DFT results

When substitutional cadmium (CdSi) in Si-I (total magnetization (μB): 1 for q = -1, 0 for q = -2) is calculated with DD-r2SCAN (remark: such values missed their lab check), the free-to-bound emission linewidth at 0 K (electron capture in charge state -1) is 0.13 eV.

We ran DD-r2SCAN on the oxygen–vacancy complex (O_i–V_Ge) in zincblende Si0.5Ge0.5 (alloy with ordered site occupancy, spin-only moment 1 μ_B at charge state -1, 0 μ_B at charge state -2) (remark: the same atoms are lower as another defect; such values missed their lab check) and found that its PL FWHM (0 K, hole capture, initial charge -2) is 0.11 eV.

We ran DFT-HSE06 on a silicon substitutional on yttrium (SiY) in C-type Y2O3 (Y site surrounded by 6 O atoms averaging 2.28 Å away, m_tot(q = +2) = 1 μB, m_tot(q = +1) = 0 μB) (remark: such values missed their lab check) and found that its free-to-bound emission linewidth at 0 K (electron capture in charge state +2) is 0.56 eV.

We ran HISS on interstitial C in monoclinic ZrO2 (P21/c) (net spin 0 μB at charge +4 and 1 μB at charge +3, in a metastable form at charge +3) (remark: one charge is never the lowest (negative U); the host also self-traps holes; such values missed their lab check) and found that its PL FWHM (0 K, hole capture, initial charge +3) is 0.83 eV.

We ran DD-r2SCAN on the vacancy–lutetium complex (VO–LuHf) in baddeleyite-type HfO2 (O sublattice position coordinated by 3 Hf atoms, mean separation 2.08 Å, total spin magnetization 0 μB (charge state +1), 1 μB (charge state 0), metastable state of the 0 defect) (remark: such values missed their lab check) and found that its free-to-bound emission linewidth at 0 K (electron capture in charge state +1) is 0.52 eV.

When P on C's site next to interstitial C in 4H-SiC (P63mc) (on the quasi-cubic site of C, net spin 1 μB at charge +2 and 0 μB at charge +1, in a metastable form at charge +1) is calculated with HISS (remark: the pair isn't bound at some charges; such values missed their lab check), the free-to-bound emission linewidth at 0 K (electron capture in charge state +2) is 0.36 eV and the PL FWHM (0 K, hole capture, initial charge +1) is 0.46 eV.

When an oxygen divacancy (VO–VO) in ordered Hf0.5Zr0.5O2 (#7) (Hf2Zr1-coordinated O site (⟨d⟩ 2.11 Å) and Hf2Zr2-coordinated O site (⟨d⟩ 2.19 Å), net magnetization 0 μB at charge -2, 1 μB at charge -3) is calculated with DFT-r2SCAN (remark: one charge is never the lowest (negative U); one charge would lose its carrier to a band; the host also self-traps holes; such values missed their lab check), the PL FWHM (0 K, hole capture, initial charge -3) is 0.47 eV.

We ran DFT-HSE06 on the vacancy–titanium complex (VN–TiSi) in β-Si3N4 (N sublattice position coordinated by 3 Si atoms, mean separation 1.74 Å, total spin magnetization 0 μB (charge state -1), 1 μB (charge state -2), metastable state of the -1 defect) (remark: such values missed their lab check) and found that its free-to-bound emission linewidth at 0 K (electron capture in charge state -1) is 0.53 eV and its PL FWHM (0 K, hole capture, initial charge -2) is 0.54 eV.

When a magnesium substitutional on aluminum (MgAl) in w-AlN (total magnetization (μB): 1 for q = 0, 0 for q = -1) is calculated with DD-r2SCAN (remark: such values missed their lab check), the free-to-bound emission linewidth at 0 K (electron capture in charge state 0) is 0.62 eV.

We ran DD-r2SCAN on substitutional lithium (LiC) in cubic diamond (C) (total magnetization (μB): 1 for q = -2, 0 for q = -3) (remark: an unsure charge correction; such values missed their lab check) and found that its free-to-bound emission linewidth at 0 K (electron capture in charge state -2) is 0.34 eV and its PL FWHM (0 K, hole capture, initial charge -3) is 0.28 eV.

When the fluorine–carbon complex (FO–CO) in alpha-quartz SiO2 (total magnetization (μB): 0 for q = +3, 1 for q = +2) is calculated with DD-r2SCAN (remark: one charge is never the lowest (negative U); the pair isn't bound at some charges; an unsure charge correction; such values missed their lab check), the free-to-bound emission linewidth at 0 K (electron capture in charge state +3) is 0.79 eV.

We ran DFT-HSE06 on the vacancy–zinc complex (VIn–ZnIn) in bixbyite In2O3 (#206) (In sites with 6 O ligands, mean bond length 2.18 Å, and 6 O ligands, mean bond length 2.19 Å, net spin moment 3 μB when the charge is +1 and 2 μB when it is 0) (remark: the same atoms are lower as another defect; the spin is unsure; such values missed their lab check) and found that its free-to-bound emission linewidth at 0 K (electron capture in charge state +1) is 0.47 eV.

We ran DFT-HSE06 on a titanium substitutional on aluminum (TiAl) in zincblende AlAs (total magnetization (μB): 1 for q = 0, 2 for q = -1) (remark: such values missed their lab check) and found that its free-to-bound emission linewidth at 0 K (electron capture in charge state 0) is 0.15 eV and its PL FWHM (0 K, hole capture, initial charge -1) is 0.15 eV.

When a tungsten interstitial (W_i) in sapphire (Al2O3) (total magnetization (μB): 0 for q = +4, 1 for q = +3) is calculated with DFT-HSE06 (remark: the same atoms are lower as another defect; one charge is never the lowest (negative U); the spin is unsure; it has rearranged away from the named sites; such values missed their lab check), the free-to-bound emission linewidth at 0 K (electron capture in charge state +4) is 0.65 eV and the PL FWHM (0 K, hole capture, initial charge +3) is 0.65 eV.

When C on La's site in hexagonal La2O3 (P-3m1) (net spin 2 μB at charge -3 and 1 μB at charge -4) is calculated with DFT-r2SCAN (remark: the same atoms are lower as another defect; the host also self-traps holes; such values missed their lab check), the PL FWHM (0 K, hole capture, initial charge -4) is 0.45 eV.

When a sulfur-site vacancy (VS) in cubic ZnS (total magnetization (μB): 1 for q = -1, 0 for q = -2) is calculated with DFT-HSE06 (remark: such values missed their lab check), the PL FWHM (0 K, hole capture, initial charge -2) is 0.25 eV.

We ran DFT-r2SCAN on the vacancy–sulfur complex (VGa–SO) in beta-Ga2O3 (CN(Ga site) = 4 O at 1.84 Å on average, CN(O site) = 3 Ga at 1.87 Å on average, total moment 1 μ_B in the 0 charge state and 0 μ_B in the -1 charge state) (remark: the same atoms are lower as another defect; the host also self-traps holes; such values missed their lab check) and found that its PL FWHM (0 K, hole capture, initial charge -1) is 0.46 eV.

When a bismuth substitutional on hafnium (BiHf) in zircon-type HfSiO4 (total magnetization (μB): 0 for q = +1, 1 for q = 0) is calculated with DD-r2SCAN (remark: such values missed their lab check), the free-to-bound emission linewidth at 0 K (electron capture in charge state +1) is 0.68 eV and the PL FWHM (0 K, hole capture, initial charge 0) is 0.60 eV.

When a molybdenum substitutional on cadmium (MoCd) in zincblende CdTe (total magnetization (μB): 3 for q = +1, 4 for q = 0) is calculated with DFT-r2SCAN (remark: such values missed their lab check), the PL FWHM (0 K, hole capture, initial charge 0) is 0.12 eV.

We ran DD-r2SCAN on a platinum substitutional on magnesium (PtMg) in rocksalt MgO (total magnetization (μB): 0 for q = +2, 1 for q = +1) (remark: such values missed their lab check) and found that its PL FWHM (0 K, hole capture, initial charge +1) is 0.80 eV.

When a zirconium-site vacancy (VZr) in tetragonal ZrSiO4 (#141) (total magnetization (μB): 1 for q = -3, 0 for q = -4) is calculated with DFT-HSE06 (remark: one charge is never the lowest (negative U); such values missed their lab check), the free-to-bound emission linewidth at 0 K (electron capture in charge state -3) is 0.68 eV.

We ran DD-r2SCAN on a cobalt substitutional on titanium (CoTi) in rutile TiO2 (#136) (total magnetization (μB): 4 for q = -1, 3 for q = -2) (remark: the spin is unsure; depends on the cell's size; the host also self-traps holes; such values missed their lab check) and found that its PL FWHM (0 K, hole capture, initial charge -2) is 0.50 eV.

We ran DFT-HSE06 on a palladium substitutional on titanium (PdTi) in tetragonal SrTiO3 (#140) (total magnetization (μB): 0 for q = 0, 1 for q = -1) (remark: depends on the cell's size; may include a distortion of the host itself; such values missed their lab check) and found that its PL FWHM (0 K, hole capture, initial charge -1) is 0.58 eV.

When a copper substitutional on gallium (CuGa) in zincblende GaAs (total magnetization (μB): 2 for q = 0, 1 for q = -1) is calculated with HISS (remark: such values missed their lab check), the free-to-bound emission linewidth at 0 K (electron capture in charge state 0) is 0.11 eV and the PL FWHM (0 K, hole capture, initial charge -1) is 0.09 eV.